Simulation summary

r2SCAN meta-GGA run on LiLaCu4Ge4 (space group P4mm) finished: DOS near EF (about ±0.2 eV) = 0.396 states/eV per atom
MACE-MPA-0 (machine-learned potential) run on VTiSi (space group F4̄3m) finished: atomic volume = 17.5 Å³ per atom
GGA-PBE run on PtNi₂ (space group I4/mmm), uniaxial strain ∥ [110]: -0.8% finished: DOS near EF (about ±0.2 eV) = 1.576 states/eV per atom, mean magnitude of the group velocity on the Fermi surface = 2.848 10⁵ m/s, electron spin polarization in an energy window around EF = -70.63 %, maximum local spin moment = 0.708 μB, strain energy = 0.489 meV per atom, uniaxial stress (tension positive) = -1.365 GPa
SevenNet-l3i5+D3(BJ) (machine-learned potential) run on rutile tin dioxide, uniaxial strain ∥ [001]: -2% finished: strain energy = 4.412 meV per atom, uniaxial stress (tension positive) = -5.756 GPa